Computed values

compound  space group  system  theory  remark  result
MnAg3S4  I-42m  (100) surface, 8.4 Å film  DFT-PBEsol  -  density of states within about 0.2 eV of the Fermi level 0.296 states/eV per atom; spin polarisation near the Fermi level 94.40 %; largest spin moment on one atom 2.648 μB
(100)-oriented Ni2SrSi surface  Pmmn  6.0 Å film  DFT-HSE06  -  density of states within about 0.2 eV of the Fermi level 0.483 states/eV per atom
(111)-oriented L12 Rh3Sc surface  -  4.5 Å film  OFR2  -  density of states within about 0.2 eV of the Fermi level 1.691 states/eV per atom
Sc3GeS2  Immm  -  r2SCAN+SOC  -  density of states within about 0.2 eV of the Fermi level 0.299 states/eV per atom
(11-20)-oriented Sn2AuRh surface  P-3m1  10.4 Å film  r2SCAN+rVV10  -  density of states within about 0.2 eV of the Fermi level 0.457 states/eV per atom
Ca2Pd2In3  -  (110) film, about 8 Å thick (on the ordered crystal's own axes), with Ba for the outermost Ca  DFT-PBEsol  doubtful  density of states within about 0.2 eV of the Fermi level 0.542 states/eV per atom
(11-20)-oriented PdCo2La6 surface  P-31m  7.0 Å film  DFT-r2SCAN  -  density of states within about 0.2 eV of the Fermi level 1.049 states/eV per atom
Sc2Pt4AlSi  Amm2  (010) surface, 5.3 Å film  DFT-PBEsol  doubtful  density of states within about 0.2 eV of the Fermi level 0.584 states/eV per atom
In3Cu2Y3  P-62m  -  OFR2  -  density of states within about 0.2 eV of the Fermi level 0.582 states/eV per atom
(010)-oriented orthorhombic Cr2B surface  -  3.6 Å film  r2SCAN+rVV10  -  density of states within about 0.2 eV of the Fermi level 0.870 states/eV per atom
(100)-oriented Ga2SbS4 surface  I4/m  3.6 Å film  rev-vdW-DF2  -  density of states within about 0.2 eV of the Fermi level 0.733 states/eV per atom
Rh4Co  C2/m  (001) surface, 11.2 Å film  EV93  -  density of states within about 0.2 eV of the Fermi level 1.610 states/eV per atom; spin polarisation near the Fermi level -6.63 %; largest spin moment on one atom 1.842 μB
SrMgAgSn2  I-4m2  (100) surface, 6.9 Å film  BEEF-vdW  -  density of states within about 0.2 eV of the Fermi level 0.456 states/eV per atom
(11-20)-oriented AlZn2PtY4 surface  R-3m  5.0 Å film  DFT-PBEsol  -  density of states within about 0.2 eV of the Fermi level 1.071 states/eV per atom
PtGe2  -  (110) film, about 11 Å thick, with Ni for the outermost Pt  DFT-HSE06  -  density of states within about 0.2 eV of the Fermi level 0.274 states/eV per atom
(100)-oriented AgRhMg6 surface  I4/mmm  6.8 Å film  DFT-PBEsol  doubtful  density of states within about 0.2 eV of the Fermi level 0.357 states/eV per atom